crystal & system & functional & remark & quadrupole coupling C_Q of ⁷¹Ga [MHz] \\
\hline
low-density non-crystalline InGaZnO₄ (mass density 5.53 g/cm³) & Ga atom (bonded to 4 O at 1.83 to 1.90 Å) (the highest in coupling of 4 such), melt-quench model no. 2, without defects & HSE06 on r2SCAN geometries & such values missed their lab check; a learned potential made the glass & 23.9 \\